Simulation summary

formula, case, theory, remark, quadrupole coupling C_Q of ¹⁷O [MHz], field-gradient asymmetry η
amorphous InGaZnO4 of low density (5.24 g/cm³), "O atom (bonded to 1 Ga and 3 Zn; 3.07 Å from the defect) at an O vacancy holding one H (charge +1; as H on metal; the missing O was bonded to 1 Ga and 2 Zn; nearest metals Ga at 1.6 Å, Zn at 2.0 Å, Zn at 2.1 Å, Zn at 3.4 Å and Ga at 3.6 Å)", r²SCAN, such values missed their lab check; a learned potential made the glass, -1.56, 0.72